First-principles data

crystal, space group, functional, mean distance from Sn to its 8 nearest neighbours [Å], mean distance from Pb to its 8 nearest neighbours [Å]
Ni2SnPb7, C2, r2SCAN meta-GGA, 3.072, 3.138